* InP(110) (clean surface), surface In atom (bonded to 3 P, and to F of the adsorbate; 0.3 Å below the adsorbate-free surface's top heavy atom) beside reacted ClF3 (split into Cl (on In and P), 2 × F (on In) and F (on P)), coverage 0.68 per nm²: PBEsol ΔSCF on r2SCAN+rVV10 geometries (remark: its lab check passed, but had no case like this; other products may be lower) core-level In 3d5/2 binding-energy shift (relative to the substrate's own line) 0.12 eV
* an O vacancy near the interface of GeO2 on Ge(110), 0.3 Å into the amorphous GeO2 from interface 1, at a site bonded to 2 Ge: HISS (remark: one site in one model; shallow levels aren't counted) stable charge across the gap of Ge 0.00 e